Simulation summary

When the tetragonal NbRu(101)/cubic KMgF3(100) interface is calculated with r2SCAN+rVV10 with HSE06 band edges (remark: this method failed a lab check: a barrier's change between two metals on one substrate), the ΦBn is 3.47 eV and the ΦBp is 6.33 eV.

We ran r2SCAN+rVV10 with HSE06 band edges on the orthorhombic Co2Si(001)/trigonal BaSb2O6(11-20) interface (remark: this method failed a lab check: a barrier's change between two metals on one substrate) and found that its ΦBn is 0.93 eV and its ΦBp is 3.93 eV.

We ran r2SCAN+rVV10 with HSE06 band edges on the interface between Cr(110) and Sr-terminated SrZrO3(101) and found that its ΦBn is 1.23 eV.

When PdH on α-Ga2O3(0001) is calculated with r2SCAN with HSE06 band edges (remark: this method failed its lab check), the ΦBn is 1.92 eV and the ΦBp is 2.70 eV.

We ran r2SCAN+rVV10 with HSE06 band edges on the tetragonal ZrS(001)/cubic Dy2O3(110) interface (remark: this method failed a lab check: a barrier's change between two metals on one substrate; 4f levels left out) and found that its ΦBn is 1.38 eV and its ΦBp is 4.12 eV.

We ran r2SCAN+rVV10 with HSE06 band edges on the hexagonal SrAg5(0001)/cubic CaF2(111) interface (remark: this method failed a lab check: a barrier's change between two metals on one substrate) and found that its ΦBn is 2.56 eV and its ΦBp is 6.94 eV.

We ran r2SCAN+rVV10 with HSE06 band edges on the orthorhombic Cu3Sn(100)/orthorhombic YFeO3(110) interface (remark: this method failed a lab check: a barrier's change between two metals on one substrate) and found that its ΦBn is 0.97 eV and its ΦBp is 2.66 eV.

We ran r2SCAN+rVV10 with HSE06 band edges on the orthorhombic Ir3Si4(100)/orthorhombic Zn2SnO4(011) [spinel (111)] interface (remark: this method failed a lab check: a barrier's change between two metals on one substrate) and found that its ΦBn is -0.06 eV and its ΦBp is 2.88 eV.

When Sc3RuC4 on Ge(001) is calculated with r2SCAN with HSE06 band edges (remark: this method failed its lab check), the ΦBn is 0.33 eV and the ΦBp is 0.32 eV.

We ran r2SCAN with hybrid band edges on amorphous Hf0.8P0.2O2.1 on Ge (remark: a learned potential made the glass; this method failed its lab check) and found that its conduction band offset (barrier for electrons) is 3.07 eV and its valence band offset (barrier for holes) is 3.269 eV.

When MgIn on Ge(111) is calculated with r2SCAN with HSE06 band edges (remark: this method failed its lab check), the ΦBn is 0.61 eV and the ΦBp is 0.04 eV.

We ran r2SCAN with HSE06 band edges on CoSi2 on InAlP2(110) (remark: this method failed a lab check: a barrier's change between two contacts on one III–V crystal; this method failed a lab check: a barrier's change between two nitrides or other such compounds on Si or Ge) and found that its ΦBn is 1.36 eV and its ΦBp is 0.87 eV.

When the orthorhombic YSi(010)/trigonal MgCl2(0001) interface is calculated with r2SCAN+rVV10 with HSE06 band edges (remark: this method failed a lab check: a barrier's change between two metals on one substrate), the ΦBn is -0.03 eV and the ΦBp is 7.03 eV.

We ran r2SCAN+rVV10 with HSE06 band edges on Au(111) on CaMoO4(001) (scheelite structure) and found that its ΦBn is 1.15 eV.

When Er5Si3 on Si(001), with segregated Mo is calculated with r2SCAN with HSE06 band edges (remark: this method failed its lab check; 4f levels left out), the ΦBn is 0.24 eV and the ΦBp is 0.88 eV.

When Sc on ZnSe(110) is calculated with r2SCAN with HSE06 band edges (remark: this method failed a lab check: a barrier's change between two contacts on one III–V crystal; this method failed a lab check: a barrier's change between two nitrides or other such compounds on Si or Ge), the ΦBn is 0.36 eV and the ΦBp is 1.93 eV.

We ran r2SCAN with HSE06 band edges on PdTe2 on ZnTe(001) (remark: this method failed its lab check) and found that its ΦBn is 1.75 eV and its ΦBp is 0.21 eV.

When the interface between Ti(0001) and ZrSiO4(100) is calculated with r2SCAN+rVV10 with HSE06 band edges, the ΦBn is 1.76 eV.

When PdTe2/ML GaS is calculated with r2SCAN+rVV10 with HSE06 band edges (remark: this method failed a lab check: a barrier's change between two contacts, against spectra), the ΦBn is 1.114 eV and the ΦBp is 2.161 eV.

When Im-3m Cr(110) on I-42d ZnSnP2(110) is calculated with r2SCAN+rVV10 with HSE06 band edges (remark: this method failed a lab check: a barrier's change between two metals on one substrate), the ΦBn is 0.49 eV and the ΦBp is 1.23 eV.

We ran r2SCAN with HSE06 band edges on MgIn on β-Ga2O3(001) (remark: this method failed its lab check) and found that its ΦBn is -0.08 eV and its ΦBp is 4.27 eV.

We ran r2SCAN+rVV10 with HSE06 band edges on the tetragonal TiAl(101)/monoclinic CaAl4O7(110) interface (remark: this method failed a lab check: a barrier's change between two metals on one substrate) and found that its ΦBn is 1.57 eV and its ΦBp is 4.31 eV.

We ran r2SCAN with HSE06 band edges on AuSn on AlGaN2(0001) (remark: this method failed its lab check) and found that its ΦBn is 1.97 eV and its ΦBp is 2.22 eV.

When Pt3Te4 on AlGaN2(0001) is calculated with r2SCAN with HSE06 band edges (remark: this method failed its lab check), the ΦBn is 1.35 eV and the ΦBp is 2.84 eV.

We ran r2SCAN with hybrid band edges on the 4H-SiC–a-Zr0.7Ti0.3O1.45N0.36 interface (remark: a learned potential made the glass; this method failed a lab check: barrier for electrons) and found that its conduction band offset (barrier for electrons) is -0.427 eV.

We ran r2SCAN+rVV10 with HSE06 band edges on Fm-3m YSb(100) on Fm-3m TmN(100) (remark: this method failed a lab check: a barrier's change between two metals on one substrate; 4f levels left out) and found that its ΦBn is 0.24 eV and its ΦBp is 0.69 eV.

We ran r2SCAN with HSE06 band edges on Pt3Zn on Si(111) (remark: this method failed its lab check) and found that its ΦBn is 0.70 eV and its ΦBp is 0.42 eV.

When Pmmn Cu3Sn(100) on Cmc21 Mg2PN3(100) is calculated with r2SCAN+rVV10 with HSE06 band edges (remark: this method failed a lab check: a barrier's change between two metals on one substrate), the ΦBn is 3.05 eV and the ΦBp is 2.10 eV.

We ran r2SCAN with HSE06 band edges on Ta2B on InAlP2(001) (remark: this method failed its lab check) and found that its ΦBn is 0.94 eV and its ΦBp is 1.29 eV.

When EuSi2 on Si(001), with segregated Sn is calculated with r2SCAN with HSE06 band edges (remark: this method failed its lab check), the ΦBn is 0.51 eV and the ΦBp is 0.61 eV.

When ScIn3 on InGaAs2(001) is calculated with r2SCAN with HSE06 band edges (remark: this method failed its lab check), the ΦBn is -0.49 eV and the ΦBp is 1.00 eV.

When PtSi on Si(111), with segregated Ba is calculated with r2SCAN with HSE06 band edges (remark: this method failed its lab check), the ΦBn is 0.52 eV and the ΦBp is 0.60 eV.